Computed values

r2SCAN meta-GGA gives CrFeP2 (#26) a D(EF) of 0.14 per eV per atom.

r2SCAN meta-GGA gives La2Pd3GaAl4 (#115) a D(EF) of 0.61 per eV per atom.

r2SCAN meta-GGA predicts that ScVRu2 (#225) has a D(EF) of 0.19 per eV per atom.

r2SCAN meta-GGA predicts that Co2Pt (#62) has a D(EF) of 0.74 per eV per atom.

r2SCAN meta-GGA predicts that Mg4GaSn2 (#1) has a D(EF) of 0.30 per eV per atom.

r2SCAN meta-GGA gives HfNb2Mo (#123) a D(EF) of 1.19 per eV per atom.

r2SCAN meta-GGA predicts that Ti4TaIn3 (#139) has a D(EF) of 0.42 per eV per atom.

r2SCAN meta-GGA gives Mn3Ni5 (Cmmm) a D(EF) of 0.62 per eV per atom.

r2SCAN meta-GGA gives Y2Cu4AuGa3 (#115) a D(EF) of 0.54 per eV per atom.

r2SCAN meta-GGA gives La2PdPtZn (P21/m) a D(EF) of 0.61 per eV per atom.

r2SCAN meta-GGA gives CaGdNi2Zn (Imm2) a D(EF) of 0.41 per eV per atom.

r2SCAN meta-GGA predicts that Ba2Mg3Sn4 (#12) has a D(EF) of 0.30 per eV per atom.